First-principles data

CCSD(T)//ωB97X-D3(BJ) gives the gas-phase dissociative ionization e⁻ + Nb(NtBu)F → NbF + NtBu⁺ (rearranged) + 2 e⁻ (remark: not checked against measurements; some of this molecule's thresholds have a large triples correction) a thermochemical threshold energy at 0 K of 11.80 eV.